We ran scalar-relativistic r2SCAN on the isolated neutral Zr–Zr diatomic system (lowest-lying state found, rV(r)/(Z_1Z_2) in atomic units) (remark: not checked against measurements) and found that its Coulomb screening function at an internuclear distance of 0.3 Å is 0.128, its Coulomb screening function at an internuclear distance of 0.4 Å is 0.0811, its Coulomb screening function at an internuclear distance of 0.45 Å is 0.0653, its Coulomb screening function at an internuclear distance of 0.5 Å is 0.0518, its Coulomb screening function at an internuclear distance of 0.6 Å is 0.0342 and its Coulomb screening function at an internuclear distance of 0.7 Å is 0.0239.